Simulation summary

- Nb<sub>6</sub>SnPb (space group Pm-3, cubic): PBE (remark: doubtful) mean density of states in a window of roughly ±0.4 eV centred on E<sub>F</sub> 1.026 states/eV per atom
- AcH<sub>2</sub>(111) (space group Fm-3m, cubic), 13.5 Å film: PBEsol mean density of states in a window of roughly ±0.2 eV centred on E<sub>F</sub> 0.328 states/eV per atom
- In<sub>4</sub>AlGaP<sub>4</sub>As<sub>2</sub> (space group P2, monoclinic), neutral antisite As on the P sublattice (As<sub>P</sub>), 24-atom cell, from the pure elements: PBEsol E<sub>form</sub> 0.1 eV
- GaAl<sub>2</sub>As<sub>3</sub> (space group P3m1, trigonal), In at the Ga position (In<sub>Ga</sub>) (site 2 of 2), 1 in 8: r2SCAN theoretical widest DOS gap near the Fermi level E<sub>F</sub> 1.236 eV, theoretical E<sub>gap</sub> (HOMO-LUMO) 1.236 eV
- Fe<sub>5</sub>Co<sub>4</sub>Ni (space group P4/mmm, tetragonal), Cu at the Fe position (Cu<sub>Fe</sub>) (next to 8 Co), 10% Cu: PBEsol mean density of states in a window of roughly ±0.4 eV centred on E<sub>F</sub> 0.843 states/eV per atom, spin polarisation of the electronic states near the Fermi level -57.01 %, total spin moment m<sub>s</sub> of the cell 38.73 Bohr magnetons, maximum local spin moment 2.688 Bohr magnetons
- Sn<sub>3</sub>ZnO<sub>4</sub> (space group I4mm, tetragonal): PBE+D3(BJ) ε(0) 16
- ZrSnSe<sub>4</sub> (space group P2/m, monoclinic): r2SCAN mean density of states in a window of roughly ±0.4 eV centred on E<sub>F</sub> 0.176 states/eV per atom
- TaNbC<sub>2</sub> (space group P-6m2, hexagonal): PBEsol mean density of states in a window of roughly ±0.2 eV centred on E<sub>F</sub> 0.808 states/eV per atom, Fermi velocity averaged over the Fermi surface 3.426 10⁵ m/s, G<sub>Hill</sub> 125.6 GPa, Hill Young's modulus E<sub>H</sub> 330.5 GPa, elastic constant C<sub>11</sub> 503.6 GPa, elastic constant C<sub>12</sub> 188.1 GPa